K<sub>3</sub>La<sub>2</sub>TbS<sub>6</sub> [C2/m]; MACE-MPA-0 (machine-learned potential); E<sub>f</sub>: -1.9 eV/atom
FeS [P4/nmm], -2% uniaxial strain along [100]; r2SCAN+D3(BJ); lowest Γ-point phonon frequency excluding acoustic modes (imaginary reported as negative): 261.5 cm-1
Sc<sub>2</sub>Al<sub>3</sub> [P4/m]; r2SCAN; E<sub>f</sub>: -0.5 eV/atom
CsBeBr2Cl [Cmc21]; r2SCAN; D<sub>calc</sub>: 3.431 g/cm³; mean NN distance: 2.407 Å; lattice parameter a: 7.600 Å; lattice parameter b: 14.18 Å; cell length c: 6.056 Å; mean nearest-neighbour distance of Cl: 2.056 Å
Al<sub>2</sub>Ga<sub>2</sub>SbAs<sub>3</sub> [Pmm2], +1.5% equibiaxial strain in (001); HSE06; calculated E<sub>g</sub>: 1.2 eV
Se2S [C2], +0.5% biaxial strain in the (010) plane; rVV10 (remark: doubtful: it relaxed to a cell whose proportions differ from the given one's by over 8%; without LO-TO splitting); highest Γ-point phonon frequency: 284 cm-1
PbO2 [I41/amd], +3% biaxial strain in the (100) plane; PBEsol; density of states N(E) averaged over approximately E<sub>F</sub> ± 0.2 eV: 0.759 states/eV per atom; strain energy per atom: 15.57 meV atom⁻¹; average in-plane stress (tensile positive): 4.741 GPa
GaAlB<sub>2</sub>Sb<sub>4</sub> [Amm2]; SevenNet-l3i5 (machine-learned potential); E<sub>f</sub>: 0.2 eV/atom